Ga3In3P4Sb2 (space group No. 156) was studied in N12, where its volume equals 25.2 Å³ per atom. Within MACE-MPA-0 (machine-learned potential), Cd2Be2S3Se (space group R3m) is found to have a volume of 20.9 Å³ per atom. Ga2InNPAs (space group No. 1) was studied in HSE06 hybrid DFT, where its volume equals 19.1 Å³ per atom. Within HSE06 hybrid DFT, In2CoPd (space group No. 225) is found to have a volume of 17.1 Å³ per atom. CsBrI2 (space group No. 166) was studied in vdW-DF-cx, where its volume equals 42.2 Å³ per atom. Ba2CrTaSO5 (space group I4mm) was studied in HSE06 hybrid DFT (remark: not the ground state), where its volume equals 14.7 Å³ per atom. Within GAM, NaClF2 (space group No. 194) is found to have a volume of 17.5 Å³ per atom. Within MACE-MPA-0 (machine-learned potential), ZrYP2 (space group No. 123) is found to have a volume of 20.4 Å³ per atom.